Simulation summary

CaPdBr5 [#15] / GGA-PBEsol / bulk modulus 19 GPa
IrAlS [#31] / GGA-PBEsol / bulk modulus 153 GPa
BeCN2 [#119] / PET-OMat-S (machine-learned potential) / bulk modulus 118 GPa
Ta2Ti3C2N3 [P-6m2] / MACE-MPA-0 (machine-learned potential) / bulk modulus 287 GPa
Au2InSn7 [#1] / PET-OMat-S (machine-learned potential) / bulk modulus 51 GPa
RbPN2 [#227] / GGA-PBEsol / bulk modulus 175 GPa
HgSiS [#31] / HSE06 hybrid DFT (remark: doubtful: it relaxed to a cell whose proportions differ from the given one's by over 8%) / bulk modulus 17 GPa
CdZn3SnO6 [#160] / SevenNet-0+D3(BJ) (machine-learned potential) / bulk modulus 136 GPa